Computed values

DFT (PBE) predicts that TbMgZn in P-62m has a modulus of elasticity in shear of 22 GPa and an E-modulus of 59 GPa.
r2SCAN meta-GGA gives LiYSi in #189 (no spin) a modulus of elasticity in shear of 52 GPa and an E-modulus of 122 GPa.
DFT (PBE) predicts that Nb₈Sb in #148 has a modulus of elasticity in shear of 46 GPa and an E-modulus of 127 GPa.
r2SCAN meta-GGA gives Ta₄MnNi in #97 (no spin) a modulus of elasticity in shear of 76 GPa and an E-modulus of 205 GPa.